Calculated properties

Task: estimate the HSEsol result for ZrNiGe(10-10) surface (space group P6_3mc) (7.1 Å thick film) (remark: doubtful: it includes the strain energy of another functional's geometry).
Answer: specific surface energy 2.58 J/m^2

Q: What does r²SCAN+SOC give for the (100) surface of BaCaZn (space group I4mm) (13.5 Å film)?
A: The specific surface energy is 0.60 J/m^2.

Q: What does r²SCAN+D3(BJ)+SOC give for MgTiIrGa(110) surface (space group F-43m) (19.7 Å thick film) (remark: doubtful: it includes the strain energy of another functional's geometry)?
A: The specific surface energy is 2.20 J/m^2.

Q: What does DFT-LDA give for TaPt(101) surface (space group P4/mmm) (9.2 Å thick film) (remark: doubtful: it includes the strain energy of another functional's geometry)?
A: The specific surface energy is 2.59 J/m^2.

Task: estimate the DFT (PBEsol) result for the (010) surface of Ag2HgGeS3Se (space group Cm) (4.0 Å film).
Answer: specific surface energy 0.42 J/m^2

Task: estimate the MS-B86bl result for the (10-10) surface of Ti2Ru3Ga (space group P-3m1) (7.4 Å film) (remark: doubtful: it includes the strain energy of another functional's geometry).
Answer: specific surface energy 2.79 J/m^2

Task: estimate the r2SCAN meta-GGA result for the (100) facet of IrF4 (iridium tetrafluoride) (space group Fdd2) (9.4 Å thick film).
Answer: specific surface energy 0.65 J/m^2

Task: estimate the MACE-MPA-0 (machine-learned potential) result for the (100) surface of Ni8Cu3 (space group C2/m) (11.3 Å film).
Answer: specific surface energy 2.71 J/m^2

Q: What does HSE06 hybrid DFT give for Sn5Se6(010) surface (space group C2/m) (18.4 Å thick film) (remark: doubtful: it includes the strain energy of another functional's geometry)?
A: The specific surface energy is 0.33 J/m^2.

Q: What does LAK give for Pb2SnS2Te(11-20) surface (space group P-3m1) (8.5 Å thick film) (remark: doubtful: it includes the strain energy of another functional's geometry)?
A: The specific surface energy is 0.05 J/m^2.

Q: What does DFT (PBEsol) give for the (11-20) surface of YScAsTe (space group R3m) (4.0 Å film)?
A: The specific surface energy is 1.03 J/m^2.

Task: estimate the DFT (PBEsol) result for ordered Hf0.5Ti0.5NiSi(100) surface (space group Pmn2_1) (3.7 Å thick film).
Answer: specific surface energy 2.49 J/m^2

Task: estimate the SG4 result for ScZrS(100) surface (space group P4/nmm) (9.0 Å thick film) (remark: doubtful: it includes the strain energy of another functional's geometry).
Answer: specific surface energy 1.51 J/m^2

Task: estimate the DFT (PBEsol) result for TiNb(101) surface (space group P4/nmm) (11.6 Å thick film).
Answer: specific surface energy 2.28 J/m^2

Task: estimate the r²SCAN+SOC result for ordered Hf0.8Zr0.2C(110) surface (space group I4/m) (15.5 Å thick film) (remark: doubtful: it includes the strain energy of another functional's geometry).
Answer: specific surface energy 2.83 J/m^2

Q: What does r²SCAN+rVV10 give for ordered Hg0.8Zn0.2Se0.4Te0.6(11-20) surface (space group R3m) (4.4 Å thick film) (remark: doubtful: it includes the strain energy of another functional's geometry)?
A: The specific surface energy is 0.21 J/m^2.

Task: estimate the r2SCAN meta-GGA result for MgSc3Fe2(101) surface (space group P4/mmm) (11.9 Å thick film) (remark: doubtful: a missing or small moment may come from starting with too little spin, or none).
Answer: specific surface energy 1.13 J/m^2

Task: estimate the HSE06 hybrid DFT result for Ni5Al(10-10) surface (space group P-62m) (3.7 Å thick film) (remark: doubtful: it includes the strain energy of another functional's geometry).
Answer: specific surface energy 1.76 J/m^2

Q: What does DFT (PBEsol) give for Cr2ZrS4(001) surface (space group C2/m) (10.8 Å thick film)?
A: The specific surface energy is 0.43 J/m^2.

Task: estimate the r²SCAN+rVV10 result for Na2SrCoO4(100) surface (space group I-4) (8.5 Å thick film) (remark: doubtful: it includes the strain energy of another functional's geometry).
Answer: specific surface energy 1.01 J/m^2

Q: What does optB88-vdW give for MgYRh(001) surface (space group Pnma) (12.7 Å thick film) (remark: doubtful: it includes the strain energy of another functional's geometry)?
A: The specific surface energy is 1.32 J/m^2.

Q: What does optPBE-vdW give for RuCoNi2(10-10) surface (space group R-3m) (4.4 Å thick film) (remark: doubtful: it includes the strain energy of another functional's geometry)?
A: The specific surface energy is 2.44 J/m^2.

Q: What does r2SCAN meta-GGA give for the (001) surface of SrNi2In2 (space group C2/m) (9.6 Å film)?
A: The specific surface energy is 1.07 J/m^2.

Task: estimate the DFT (PBEsol) result for the (100) surface of FeCoGa (space group I4mm) (5.7 Å film).
Answer: specific surface energy 2.13 J/m^2

Task: estimate the MACE-MPA-0 (machine-learned potential) result for NiAu5Cu6(010) surface (space group Cmmm) (11.7 Å thick film).
Answer: specific surface energy 0.97 J/m^2

Task: estimate the HSEsol result for BeCd3S4(100) surface (space group I-42m) (5.6 Å thick film) (remark: doubtful: it includes the strain energy of another functional's geometry).
Answer: specific surface energy 1.19 J/m^2

Task: estimate the HSE06 hybrid DFT result for the (100) surface of LaTiSb2 (space group P4/nmm) (12.7 Å film) (remark: doubtful: it includes the strain energy of another functional's geometry).
Answer: specific surface energy 1.08 J/m^2

Task: estimate the r2SCAN meta-GGA result for TaMn2Ge(110) surface (space group Fm-3m) (4.2 Å thick film).
Answer: specific surface energy 1.68 J/m^2

Q: What does DFT (PBEsol) give for Rh6Al2B(111) surface (space group Fm-3m) (18.0 Å thick film)?
A: The specific surface energy is 2.16 J/m^2.

Q: What does HSE03+SOC give for Y2Pt2Bi(100) surface (space group P4/mbm) (7.9 Å thick film) (remark: doubtful: it includes the strain energy of another functional's geometry)?
A: The specific surface energy is 1.19 J/m^2.

Q: What does HSE06 hybrid DFT give for the (100) surface of YCu2Ga2 (space group P4/nmm) (4.0 Å film) (remark: doubtful: it includes the strain energy of another functional's geometry)?
A: The specific surface energy is 1.32 J/m^2.

Task: estimate the DFT (PBEsol) result for the (10-11) surface of Sc4Ir2Si (space group R-3m) (15.4 Å film).
Answer: specific surface energy 1.74 J/m^2